Relaxed structures from a DFT study of an N vacancy near the interface of Al2SiO5 on GaN(0001)

They can include metastable forms and reference structures, such as a clean host or a free molecule. Learned potentials proposed many of the starting structures, and made any amorphous part.

A periodic cell (Al30Ga75H4N74O76Si15, charge -4, net moment 1 μB), relaxed in r2SCAN:
274
Lattice="11.4785 0 0 -0.4415 11.47 0 0.5053 -0.5656 23.5528" pbc="T T T"
N 0.455 1.628 0.045
N 2.659 3.926 0.027
N 10.269 7.81 0.045
N 7.218 8.56 0.049
N 0.987 10.099 0.025
N 8.054 5.525 0.069
N 9.37 10.83 0.074
Ga 8.445 0.677 0.535
Ga 5.38 1.462 0.478
Ga 4.49 4.458 0.511
Ga 7.555 3.711 0.569
Ga 1.402 5.265 0.622
Ga 9.853 5.974 0.627
Ga 3.635 7.491 0.565
Ga 5.84 9.798 0.59
Ga 2.813 10.523 0.603
Ga 2.239 2.163 0.68
Ga 10.694 2.976 0.677
Ga 6.655 6.779 0.678
Ga 0.578 8.29 0.661
Ga 8.919 9.038 0.743
Ga -0.341 11.343 0.726
N 5.403 1.391 2.442
N 4.49 4.362 2.407
N 8.474 0.662 2.496
N 7.598 3.721 2.51
N 3.614 7.532 2.503
N 5.85 9.846 2.532
N 2.755 10.59 2.544
N 2.279 2.155 2.593
N 10.695 2.965 2.603
N 1.424 5.278 2.561
N 9.808 6.015 2.574
N 6.66 6.762 2.614
N 0.563 8.3 2.587
N 8.933 9.061 2.648
N -0.351 11.348 2.634
Ga 5.826 3.183 3.141
Ga 6.714 0.151 3.183
Ga 3.647 0.902 3.192
Ga 8.908 2.455 3.192
Ga 2.764 3.97 3.184
Ga 11.146 4.762 3.236
Ga 8.008 5.52 3.234
Ga 4.08 9.298 3.197
Ga 1.008 10.086 3.246
Ga 9.346 10.862 3.248
Ga 0.53 1.676 3.265
Ga 4.858 6.121 3.349
Ga 1.921 7.04 3.264
Ga 10.277 7.79 3.253
Ga 7.132 8.534 3.253
N 6.746 0.172 5.139
N 3.633 0.948 5.147
N 8.947 2.475 5.144
N 5.882 3.152 5.082
N 2.777 4 5.137
N 4.079 9.446 5.136
N 0.555 1.697 5.205
N 11.166 4.781 5.177
N 8.016 5.564 5.175
N 1.974 7.082 5.204
N 10.305 7.829 5.196
N 7.178 8.586 5.187
N 0.995 10.121 5.191
N 9.379 10.885 5.188
Ga 4.664 4.684 5.548
Ga 11.585 -0.089 5.841
Ga 8.497 0.698 5.796
Ga 5.402 1.442 5.773
Ga 2.341 2.245 5.806
Ga 10.71 2.993 5.792
Ga 7.592 3.764 5.756
Ga 1.493 5.297 5.789
Ga 9.797 6.047 5.788
Ga 3.92 7.571 5.801
Ga 0.618 8.325 5.839
Ga 8.934 9.082 5.812
Ga 5.849 9.86 5.797
Ga 2.759 10.642 5.825
Ga 6.432 6.818 5.872
N 5.392 1.478 7.732
N 7.615 3.751 7.727
N 4.516 4.558 7.67
N 9.849 6.055 7.744
N 11.581 -0.08 7.816
N 8.511 0.702 7.758
N 2.317 2.225 7.785
N 10.711 2.993 7.753
N 1.451 5.298 7.753
N 3.64 7.606 7.812
N 0.577 8.373 7.803
N 8.949 9.114 7.778
N 5.841 9.89 7.771
N 2.755 10.641 7.802
N 6.743 6.832 7.854
Ga 6.727 0.218 8.349
Ga 5.813 3.292 8.314
Ga 8.068 5.551 8.319
Ga 3.649 0.947 8.408
Ga 0.542 1.714 8.398
Ga 8.943 2.492 8.368
Ga 2.793 4.034 8.352
Ga 11.175 4.777 8.353
Ga 4.949 6.307 8.398
Ga 1.909 7.082 8.4
Ga 10.288 7.842 8.377
Ga 7.175 8.611 8.399
Ga 4.079 9.353 8.447
Ga 9.365 10.884 8.441
Ga 1.005 10.151 8.486
N 6.725 0.252 10.288
N 8.959 2.508 10.348
N 5.824 3.29 10.296
N 11.184 4.773 10.328
N 8.095 5.563 10.267
N 10.322 7.834 10.335
N 3.647 0.937 10.396
N 0.513 1.706 10.385
N 2.756 4.021 10.359
N 4.947 6.281 10.391
N 1.911 7.074 10.36
N 7.166 8.605 10.357
N 4.089 9.33 10.421
N 9.322 10.876 10.443
N 0.995 10.185 10.531
Ga 7.604 3.811 10.835
Ga 5.41 1.5 10.916
Ga 2.299 2.228 10.883
Ga 9.848 6.056 10.854
Ga 6.729 6.8 10.877
Ga 5.86 9.915 10.915
Ga 8.454 0.738 10.976
Ga 10.708 3.023 10.974
Ga 4.51 4.527 11.021
Ga 1.457 5.314 10.95
Ga 0.601 8.34 10.965
Ga 8.931 9.039 11.043
Ga 11.499 -0.049 11.079
Ga 3.662 7.547 11.126
Ga 2.83 10.62 11.128
H 9.037 8.673 12.532
O 6.009 10.379 12.638
O 7.569 3.869 12.699
O 9.806 5.714 12.726
O 6.853 6.451 12.69
O 5.445 1.85 12.798
O 2.237 2.132 12.769
O 0.99 8.195 12.809
O 8.343 1.13 12.866
O 11.103 3.192 12.919
O 4.169 4.202 12.923
O 1.214 5.488 12.881
O 3.598 7.136 12.935
O 3.323 10.5 12.917
O 11.073 0.411 12.961
Al 7.095 2.305 13.391
Al 0.618 1.812 13.521
Al 11.167 4.872 13.471
Al 8.192 5.462 13.487
Al 3.87 2.294 13.598
Al 2.152 6.727 13.783
Al 9.498 0.258 13.937
O 8.143 10.154 14.046
Si 6.457 10.121 14.119
Si 0.568 8.866 14.219
Al 6.364 7.084 14.284
Si 4.275 4.818 14.442
Si 2.877 10.858 14.396
O 10.512 8.926 14.521
O 1.334 10.268 14.456
O 8.139 7.084 14.634
O 3.462 0.959 14.685
O 5.964 8.689 14.665
Al 8.841 8.683 14.849
O 8.7 4.526 14.895
O 5.554 5.653 14.864
O 7.05 2.442 15.063
O 4.085 3.306 15.141
O 2.948 5.56 15.106
O 1.171 7.593 15.133
O 6.464 -0.247 15.186
O 0.782 1.725 15.202
O 11.186 5.286 15.254
O 9.702 0.803 15.539
O 3.542 10.312 15.859
Si 9.755 4.787 16.004
Al 0.102 6.766 16.445
O 8.655 9.291 16.428
Al 1.01 0.768 16.555
Si 6.604 2.433 16.554
Al 5.6 -0.347 16.67
Al 3.55 2.407 16.708
O 5.231 1.532 16.823
O 10.125 3.379 16.777
O 1.796 3.519 16.892
Al 2.798 5.063 16.95
O 0.74 10.531 16.875
O 9.698 6.124 16.957
Al 9.447 1.484 17.074
O 6.573 3.881 17.216
O 2.632 0.966 17.305
O 1.464 6.175 17.424
Al 2.641 10.644 17.408
O 7.672 1.538 17.47
O 11.154 8.122 17.466
Al 0.259 3.225 17.618
O 3.882 6.593 17.679
O 6.718 6.764 17.714
O 3.977 3.869 17.763
Si 8.139 9.713 17.842
O 6.517 10.12 17.76
O 11.317 1.386 17.864
Si 0.381 9.41 18.006
Al 8.432 6.714 18.234
O 2.022 9.054 18.22
O 4.196 10.817 18.231
O 9.32 -0.268 18.29
Si 5.325 6.876 18.501
Al 2.411 7.314 18.464
Al 5.534 4.047 18.597
O 8.435 8.43 18.799
O 9.192 2.494 19.133
O 11.323 4.084 19.064
Al 10.728 0.174 19.249
O 8.83 5.253 19.233
O 4.953 8.29 19.213
Al 5.427 10.043 19.217
O 11.222 10.214 19.212
Al 7.56 1.688 19.348
O 5.38 5.564 19.521
O 6.215 2.778 19.605
Si 9.768 4.007 19.56
O 7.047 0.069 19.97
O 2.029 6.93 20.056
O 10.667 0.887 20.905
O 5.333 9.981 21.064
O 7.761 2.018 21.233
O 10.113 3.685 21.18
O 1.727 -0.419 21.281
O 1.407 2.527 21.258
O 4.613 2.684 21.344
O 2.29 4.705 21.267
O 9.356 7.303 21.273
O 6.341 7.478 21.314
O 2.919 9.01 21.339
O 8.017 9.816 21.307
O 6.734 4.473 21.439
O 11.631 5.947 21.402
O 4.06 6.651 21.447
O 0.229 8.59 21.428
Si 6.27 2.93 21.467
Al 5.68 5.85 21.515
Si 2.446 6.324 21.487
Si 6.738 10.767 21.473
Al 0.432 4.197 21.56
Al 4.598 8.411 21.564
Al 9.466 2.076 21.653
Al 7.905 8.112 21.722
Al 0.835 0.956 21.755
Al 3.03 3.186 21.751
Si 10.839 7.269 21.843
Si 1.506 9.545 21.814
H 4.029 0.314 22.53
H 8.499 4.987 22.603
H 9.877 10.189 22.608
N 7.174 -0.366 23.224
N 6.331 2.644 23.324
N 2.296 6.491 23.318
N 9.463 1.894 23.485
N 11.666 4.133 23.485
N 5.461 5.678 23.477
N 4.625 8.701 23.483
N 4.084 0.325 23.55

A periodic cell (Al30Ga75H4N74O76Si15, charge -3), relaxed in r2SCAN:
274
Lattice="11.4785 0 0 -0.4415 11.47 0 0.5053 -0.5656 23.5528" pbc="T T T"
N 0.45 1.62 0.042
N 2.657 3.911 0.03
N 0.989 10.091 0.034
N 8.056 5.519 0.071
N 10.276 7.805 0.054
N 7.224 8.555 0.05
N 9.37 10.826 0.071
Ga 8.448 0.675 0.527
Ga 5.381 1.451 0.474
Ga 4.488 4.441 0.5
Ga 7.554 3.706 0.564
Ga 1.4 5.255 0.619
Ga 9.854 5.968 0.627
Ga 3.652 7.467 0.59
Ga 5.844 9.793 0.587
Ga 2.816 10.508 0.605
Ga 2.235 2.143 0.667
Ga 10.692 2.97 0.67
Ga 6.662 6.775 0.667
Ga 0.584 8.283 0.666
Ga 8.926 9.035 0.737
Ga -0.341 11.336 0.722
N 5.4 1.386 2.443
N 4.475 4.34 2.403
N 8.475 0.662 2.491
N 7.589 3.724 2.514
N 5.853 9.846 2.534
N 2.273 2.128 2.582
N 10.692 2.961 2.599
N 1.418 5.272 2.562
N 9.801 6.013 2.58
N 6.663 6.766 2.614
N 3.662 7.481 2.567
N 0.58 8.287 2.595
N 8.945 9.061 2.644
N 2.765 10.566 2.551
N -0.348 11.338 2.631
Ga 5.823 3.171 3.135
Ga 6.717 0.154 3.177
Ga 3.646 0.885 3.188
Ga 8.904 2.456 3.185
Ga 2.731 3.94 3.155
Ga 11.137 4.757 3.232
Ga 8.004 5.522 3.232
Ga 7.146 8.548 3.237
Ga 4.094 9.285 3.203
Ga 1.01 10.079 3.247
Ga 9.348 10.865 3.243
Ga 0.521 1.665 3.258
Ga 4.903 6.057 3.308
Ga 1.928 7.025 3.272
Ga 10.284 7.787 3.251
N 6.735 0.211 5.133
N 3.632 0.935 5.143
N 8.925 2.499 5.138
N 5.838 3.209 5.09
N 2.7 3.965 5.111
N 4.095 9.408 5.148
N 0.534 1.693 5.198
N 11.129 4.795 5.174
N 7.941 5.606 5.186
N 2.017 7.068 5.215
N 10.314 7.832 5.195
N 7.205 8.66 5.17
N 1.001 10.116 5.192
N 9.381 10.907 5.183
Ga 4.52 4.643 5.499
Ga 11.587 -0.089 5.843
Ga 8.495 0.715 5.795
Ga 5.388 1.47 5.774
Ga 2.315 2.213 5.803
Ga 10.696 2.998 5.79
Ga 7.573 3.779 5.759
Ga 1.458 5.295 5.789
Ga 9.766 6.063 5.792
Ga 0.634 8.32 5.84
Ga 8.962 9.111 5.814
Ga 5.854 9.905 5.798
Ga 2.767 10.626 5.826
Ga 6.479 6.955 5.854
Ga 3.927 7.575 5.885
N 4.521 4.589 7.602
N 5.387 1.493 7.727
N 10.707 3 7.747
N 7.61 3.764 7.721
N 1.446 5.305 7.746
N 9.842 6.064 7.74
N 11.583 -0.074 7.815
N 8.51 0.713 7.753
N 2.317 2.232 7.778
N 6.737 6.842 7.817
N 3.642 7.617 7.841
N 0.581 8.377 7.8
N 8.951 9.123 7.776
N 5.841 9.905 7.767
N 2.758 10.645 7.8
Ga 5.806 3.309 8.3
Ga 2.795 4.045 8.334
Ga 8.064 5.563 8.316
Ga 6.726 0.234 8.35
Ga 3.647 0.953 8.407
Ga 0.538 1.722 8.399
Ga 8.94 2.503 8.369
Ga 11.168 4.783 8.354
Ga 4.954 6.316 8.407
Ga 1.902 7.085 8.409
Ga 10.29 7.85 8.378
Ga 7.176 8.626 8.398
Ga 9.364 10.896 8.443
Ga 4.083 9.373 8.463
Ga 1.006 10.157 8.489
N 6.724 0.263 10.284
N 8.955 2.519 10.344
N 5.816 3.305 10.279
N 2.763 4.032 10.338
N 11.183 4.78 10.323
N 8.09 5.575 10.258
N 10.322 7.841 10.331
N 7.163 8.61 10.348
N 3.646 0.943 10.391
N 0.512 1.716 10.38
N 4.949 6.286 10.385
N 1.909 7.08 10.359
N 4.091 9.338 10.425
N 9.321 10.885 10.439
N 0.995 10.192 10.528
Ga 7.598 3.821 10.831
Ga 5.408 1.512 10.911
Ga 2.299 2.239 10.876
Ga 1.456 5.319 10.949
Ga 9.846 6.064 10.855
Ga 6.729 6.809 10.886
Ga 5.861 9.926 10.92
Ga 8.453 0.747 10.976
Ga 10.706 3.031 10.975
Ga 4.509 4.535 11.03
Ga 0.599 8.346 10.969
Ga 8.93 9.047 11.039
Ga 11.499 -0.041 11.076
Ga 3.66 7.554 11.128
Ga 2.829 10.628 11.134
H 9.032 8.678 12.525
O 6.019 10.393 12.637
O 7.566 3.873 12.693
O 9.805 5.714 12.72
O 6.851 6.452 12.69
O 5.449 1.857 12.788
O 2.24 2.137 12.759
O 0.987 8.198 12.805
O 8.35 1.134 12.862
O 11.104 3.193 12.912
O 4.168 4.205 12.919
O 1.213 5.487 12.875
O 3.595 7.131 12.928
O 3.325 10.491 12.916
O 11.08 0.412 12.951
Al 7.099 2.308 13.391
Al 0.622 1.815 13.517
Al 11.164 4.872 13.473
Al 8.193 5.463 13.491
Al 3.872 2.291 13.596
Al 2.153 6.721 13.786
Al 9.504 0.253 13.93
O 8.148 10.151 14.044
Si 6.461 10.124 14.12
Si 0.567 8.865 14.219
Al 6.363 7.083 14.287
Si 4.277 4.816 14.443
Si 2.879 10.853 14.396
O 10.511 8.927 14.517
O 1.335 10.265 14.455
O 8.14 7.08 14.633
O 3.465 0.954 14.675
O 5.963 8.69 14.655
O 8.713 4.517 14.888
O 5.557 5.649 14.862
Al 8.842 8.68 14.854
O 7.054 2.44 15.062
O 4.086 3.302 15.137
O 2.949 5.558 15.105
O 1.17 7.59 15.129
O 6.469 -0.248 15.19
O 0.789 1.728 15.197
O 11.189 5.283 15.255
O 9.713 0.8 15.53
O 3.544 10.31 15.858
Si 9.758 4.783 16.006
Al 0.103 6.766 16.446
O 8.647 9.281 16.432
Al 1.014 0.774 16.553
Si 6.612 2.432 16.555
Al 5.602 -0.352 16.673
Al 3.558 2.406 16.712
O 5.239 1.53 16.826
O 10.125 3.379 16.79
O 1.794 3.52 16.903
O 0.741 10.536 16.876
Al 2.797 5.062 16.954
O 9.697 6.121 16.957
Al 9.455 1.475 17.062
O 6.582 3.879 17.218
O 2.638 0.968 17.301
O 1.463 6.176 17.426
Al 2.641 10.644 17.407
O 7.685 1.541 17.472
O 11.152 8.125 17.461
Al 0.259 3.228 17.634
O 3.883 6.591 17.682
O 6.715 6.762 17.718
O 3.983 3.869 17.76
Si 8.136 9.708 17.847
O 6.515 10.116 17.767
O 11.315 1.386 17.865
Si 0.381 9.412 18.004
Al 8.431 6.713 18.232
O 2.021 9.054 18.22
O 4.195 10.813 18.234
O 9.32 -0.272 18.288
Si 5.323 6.872 18.506
Al 2.413 7.315 18.465
Al 5.54 4.044 18.596
O 8.434 8.427 18.808
O 11.324 4.083 19.086
Al 10.728 0.17 19.246
O 9.191 2.493 19.167
O 8.83 5.257 19.238
O 4.951 8.282 19.228
Al 5.422 10.036 19.222
O 11.226 10.214 19.215
Al 7.561 1.681 19.349
O 5.381 5.559 19.528
O 6.216 2.773 19.609
Si 9.764 4.011 19.571
O 7.047 0.06 19.976
O 2.043 6.931 20.06
O 10.668 0.883 20.905
O 5.336 9.969 21.077
O 7.754 2.003 21.243
O 10.111 3.699 21.195
O 1.737 -0.422 21.289
O 1.407 2.521 21.259
O 2.297 4.697 21.277
O 9.366 7.284 21.283
O 6.343 7.467 21.326
O 8.023 9.807 21.314
O 4.614 2.667 21.352
O 6.732 4.462 21.449
O 11.676 5.958 21.425
O 0.229 8.594 21.436
O 2.925 9.001 21.358
Si 6.27 2.919 21.464
Al 5.678 5.839 21.509
Si 2.439 6.318 21.494
O 4.059 6.639 21.465
Si 6.741 10.755 21.474
Al 9.465 2.079 21.64
Al 0.436 4.192 21.554
Al 4.601 8.395 21.571
Al 0.833 0.949 21.75
Al 7.913 8.101 21.716
Al 3.031 3.175 21.75
Si 1.511 9.542 21.82
Si 10.851 7.269 21.851
H 4.033 0.29 22.529
H 8.503 4.98 22.605
H 9.877 10.185 22.605
N 7.176 -0.378 23.229
N 6.33 2.633 23.33
N 2.312 6.481 23.346
N 4.087 0.308 23.55
N 9.462 1.892 23.479
N 11.666 4.129 23.486
N 5.467 5.662 23.489
N 4.626 8.677 23.507

A periodic cell (Al30Ga75H4N74O76Si15, charge -1), relaxed in r2SCAN:
274
Lattice="11.4785 0 0 -0.4415 11.47 0 0.5053 -0.5656 23.5528" pbc="T T T"
N 3.569 0.96 0.031
N 0.974 10.156 0.029
N 0.459 1.681 0.074
N 2.689 3.996 0.099
N 8.04 5.574 0.106
N 10.252 7.859 0.062
N 7.206 8.602 0.064
N 9.361 10.875 0.092
Ga 8.442 0.735 0.512
Ga 5.37 1.52 0.507
Ga 3.593 7.579 0.487
Ga 7.558 3.747 0.571
Ga 4.497 4.567 0.631
Ga 1.401 5.32 0.639
Ga 9.849 6.019 0.625
Ga 0.557 8.352 0.649
Ga 5.825 9.844 0.57
Ga 2.797 10.587 0.582
Ga 2.234 2.229 0.715
Ga 10.674 3.019 0.663
Ga 6.64 6.831 0.684
Ga 8.903 9.083 0.748
Ga -0.349 11.395 0.73
N 3.501 7.663 2.414
N 8.459 0.691 2.488
N 5.39 1.467 2.481
N 7.597 3.741 2.525
N 5.828 9.887 2.529
N 2.724 10.67 2.537
N 2.292 2.24 2.637
N 10.684 2.99 2.603
N 4.519 4.578 2.607
N 1.416 5.31 2.584
N 9.804 6.045 2.577
N 6.641 6.796 2.643
N 0.506 8.363 2.576
N -0.367 11.398 2.645
N 8.899 9.095 2.663
Ga 4.041 9.383 3.15
Ga 6.702 0.19 3.179
Ga 3.637 0.956 3.205
Ga 8.907 2.468 3.188
Ga 5.827 3.257 3.184
Ga 2.776 4.047 3.245
Ga 11.137 4.779 3.227
Ga 8.017 5.529 3.208
Ga 1.836 7.096 3.207
Ga 10.242 7.821 3.245
Ga 0.986 10.132 3.233
Ga 9.331 10.892 3.24
Ga 0.531 1.72 3.265
Ga 4.781 6.446 3.319
Ga 7.107 8.565 3.257
N 6.741 0.128 5.138
N 8.97 2.418 5.141
N 5.903 3.145 5.122
N 8.134 5.46 5.145
N 4.054 9.4 5.111
N 3.641 0.94 5.16
N 0.584 1.702 5.209
N 2.889 4.059 5.199
N 11.199 4.742 5.17
N 1.823 7.078 5.15
N 10.261 7.818 5.188
N 7.095 8.448 5.205
N 0.984 10.126 5.179
N 9.361 10.844 5.184
Ga 3.712 7.502 5.527
Ga 11.576 -0.093 5.828
Ga 8.494 0.655 5.799
Ga 5.415 1.413 5.78
Ga 2.375 2.26 5.817
Ga 10.722 2.968 5.794
Ga 7.645 3.691 5.769
Ga 4.784 4.616 5.841
Ga 1.496 5.278 5.79
Ga 9.86 6.016 5.782
Ga 6.609 6.521 5.842
Ga 0.55 8.349 5.824
Ga 8.878 9.034 5.804
Ga 5.826 9.803 5.783
Ga 2.75 10.626 5.814
N 3.699 7.513 7.611
N 5.405 1.432 7.734
N 10.721 2.961 7.748
N 7.631 3.704 7.735
N 1.464 5.256 7.743
N 9.861 6.017 7.731
N 5.848 9.842 7.743
N 11.581 -0.11 7.797
N 8.515 0.663 7.753
N 2.328 2.187 7.789
N 4.53 4.467 7.801
N 6.749 6.774 7.799
N 0.59 8.344 7.78
N 8.948 9.072 7.759
N 2.763 10.595 7.781
Ga 6.732 0.165 8.343
Ga 8.087 5.504 8.329
Ga 1.947 7.046 8.333
Ga 3.663 0.9 8.408
Ga 0.548 1.679 8.389
Ga 8.962 2.448 8.378
Ga 5.854 3.213 8.382
Ga 2.779 3.985 8.396
Ga 11.185 4.746 8.357
Ga 4.968 6.257 8.399
Ga 10.297 7.803 8.363
Ga 7.176 8.556 8.369
Ga 4.087 9.273 8.367
Ga 9.367 10.843 8.424
Ga 1.008 10.122 8.463
N 6.731 0.204 10.271
N 8.974 2.467 10.344
N 5.844 3.236 10.333
N 11.192 4.739 10.315
N 8.103 5.522 10.26
N 1.931 7.042 10.293
N 10.329 7.794 10.305
N 7.167 8.554 10.319
N 4.085 9.271 10.346
N 3.659 0.895 10.384
N 0.524 1.672 10.362
N 2.758 3.985 10.374
N 4.955 6.244 10.371
N 9.329 10.835 10.413
N 0.997 10.154 10.485
Ga 5.423 1.44 10.944
Ga 2.308 2.186 10.884
Ga 7.625 3.77 10.863
Ga 1.46 5.291 10.945
Ga 9.857 6.023 10.86
Ga 6.737 6.758 10.885
Ga 0.611 8.301 10.923
Ga 5.856 9.859 10.883
Ga 11.505 -0.083 11.048
Ga 8.457 0.692 10.961
Ga 10.723 2.989 10.974
Ga 4.521 4.488 11.037
Ga 8.932 8.997 11.015
Ga 3.662 7.507 11.108
Ga 2.838 10.565 11.093
H 9.052 8.625 12.494
O 5.997 10.325 12.601
O 7.592 3.817 12.714
O 9.81 5.666 12.714
O 6.85 6.394 12.682
O 0.97 8.166 12.747
O 8.353 1.074 12.835
O 5.465 1.8 12.809
O 2.246 2.081 12.751
O 11.098 0.363 12.909
O 11.115 3.148 12.89
O 4.176 4.152 12.92
O 1.205 5.449 12.857
O 3.583 7.08 12.897
O 3.309 10.417 12.871
Al 7.12 2.25 13.414
Al 0.628 1.769 13.512
Al 11.163 4.825 13.483
Al 8.202 5.422 13.504
Al 3.876 2.234 13.601
Al 2.162 6.657 13.783
Al 9.515 0.18 13.884
O 8.143 10.092 13.996
Si 6.455 10.074 14.085
Si 0.559 8.815 14.171
Al 6.361 7.038 14.28
Si 4.283 4.76 14.449
O 1.34 10.199 14.434
Si 2.88 10.785 14.365
O 10.503 8.884 14.473
O 3.472 0.882 14.638
O 8.137 7.037 14.619
O 5.955 8.647 14.632
Al 8.84 8.636 14.837
O 8.735 4.485 14.899
O 5.561 5.6 14.855
O 6.481 -0.279 15.146
O 7.119 2.401 15.086
O 4.09 3.246 15.139
O 2.951 5.508 15.099
O 1.161 7.537 15.076
O 0.795 1.729 15.188
O 11.194 5.244 15.262
O 9.727 0.755 15.467
O 3.56 10.271 15.834
Si 9.764 4.759 16.032
Al 0.095 6.761 16.426
O 8.631 9.257 16.403
Al 5.619 -0.368 16.636
Al 1.07 0.844 16.58
Si 6.679 2.449 16.579
O 5.313 1.527 16.836
Al 3.642 2.406 16.751
O 10.105 3.371 16.857
O 0.765 10.595 16.869
Al 9.491 1.37 17.013
O 1.762 3.522 16.976
Al 2.774 5.052 16.962
O 9.705 6.119 16.96
O 6.604 3.903 17.221
O 2.699 0.989 17.3
O 1.459 6.19 17.413
O 11.16 8.165 17.386
Al 2.662 10.644 17.379
O 7.776 1.617 17.532
Al 11.707 3.255 17.715
O 4.006 3.896 17.745
O 3.886 6.623 17.685
O 6.71 6.796 17.727
O 6.54 10.148 17.748
Si 8.154 9.716 17.819
O 11.314 1.402 17.89
Si 0.391 9.438 17.962
O 9.374 -0.267 18.226
Al 8.431 6.746 18.227
O 2.026 9.068 18.182
O 4.217 10.819 18.201
Al 2.406 7.336 18.441
Si 5.317 6.913 18.515
Al 5.557 4.096 18.597
O 8.452 8.458 18.806
O 11.304 4.116 19.167
Al 5.449 10.079 19.205
O 11.241 10.204 19.201
Al 10.749 0.162 19.262
O 8.815 5.319 19.27
O 4.963 8.324 19.256
Al 7.53 1.747 19.396
O 9.154 2.554 19.445
O 5.373 5.602 19.544
O 6.183 2.827 19.636
Si 9.748 4.098 19.669
O 7.113 0.092 19.965
O 2.034 6.97 20.039
O 10.667 0.913 20.912
O 5.335 10.05 21.059
O 1.712 -0.358 21.292
O 1.404 2.582 21.322
O 10.102 3.82 21.297
O 2.309 4.74 21.3
O 9.357 7.311 21.297
O 6.331 7.516 21.337
O 2.9 9.065 21.333
O 7.648 2.002 21.352
O 4.596 2.633 21.419
O 0.207 8.653 21.449
O 8.021 9.85 21.354
Si 6.224 2.958 21.537
O 6.683 4.499 21.494
Al 5.65 5.894 21.518
O 0.236 6.027 21.453
Si 2.398 6.369 21.484
O 4.03 6.704 21.48
Al 4.585 8.467 21.513
Si 6.745 10.811 21.482
Al 9.419 2.152 21.558
Al 0.441 4.246 21.584
Al 7.903 8.137 21.724
Al 0.817 1.007 21.775
Al 3.038 3.228 21.809
Si 1.493 9.604 21.808
Si 10.842 7.322 21.859
H 4.025 0.411 22.564
H 8.487 5.035 22.639
H 9.873 10.223 22.627
N 7.163 -0.32 23.251
N 2.273 6.545 23.334
N 9.454 1.944 23.444
N 6.294 2.725 23.436
N 11.673 4.186 23.52
N 5.442 5.747 23.515
N 4.613 8.784 23.456
